As substituting for O (As_O) in monoclinic hafnium oxide (space group P21/c, monoclinic) (on O bonded to 3 Hf at 2.08 Å on average, magnetization 0 μB per cell at charge +7 and 1 μB per cell at charge +6) was studied in HSE06 (remark: it has rearranged away from the named sites; one charge is never the lowest (negative U); an unsure charge correction; such energies were too low in their lab check), where its vertical emission energy for recombination of a conduction band electron with the defect in charge state +7 equals 1.31 eV.